First-principles data

[rev-vdW-DF2] tin(IV) fluoride (SnF₄) in I4/mmm, nanosheet, 1-layer: EA = 6.94 eV
[LDA] IrCo in R3̄m, (112̄0)-oriented surface, 9.2 Å thick: average nearest-neighbor distance = 2.481 Å, z_max − z_min of the slab's atomic positions = 7.702 Å, minimum atomic pair distance r_min = 2.424 Å
[PBEsol] AuAg in P-6m2, (11-20) surface, 10.2 Å film (remark: doubtful: it includes the strain energy of another functional's geometry): specific surface energy = 1.48 J/m2
[MACE-MPA-0 (machine-learned potential)] Ga₄Al₂As₃P₃ in P1: arithmetic mean of the Voigt and Reuss shear moduli = 38.73 GPa, VRH-averaged elastic modulus E = 100.2 GPa, frequency of the highest optical mode at Γ in the computed cell = 389.0 cm-1, excess enthalpy over a mechanical mixture of Cc Ga₂AlP₃ and Cc Ga₂AlAs₃ = -1.818 meV/atom, νH = 0.293, empirically estimated Vickers hardness = 5.849 GPa
[r²SCAN+SOC] Cu₃Sn in P6₃/mmc, (0001)-oriented surface, 6.3 Å thick (remark: doubtful: the k-mesh, or the interpolation on it, may be too coarse): DOS within ~0.2 eV of EF = 0.395 states/eV per atom
[PBE] Ag3InBi2O6 in C2/m: density = 7.466 g/cm3, average nearest-neighbor distance = 2.148 Å, a = 6.182 Å, unit-cell parameter b = 10.74 Å, unit-cell parameter c = 6.708 Å, β (conventional cell) = 108.0 °
[PBEsol] Pt3Al in P4/mbm, Sn substituting for Al, 12.5% Sn (remark: doubtful: the average over energy may be far from the value at the Fermi level itself, and can even change the other way): DOS within ~0.4 eV of EF = 0.511 states/eV per atom
[PET-OMat-S (machine-learned potential)] AlIn₂GaSe₄ in I222: ΔHf = -0.35 eV per atom